Computed values

MoTe2, sheet, +4% biaxial strain in its plane by DFT-PBEsol → EA 4.2 eV
BiSbTe3, ultrathin sheet by revPBE+D3(BJ) → EA 3.9 eV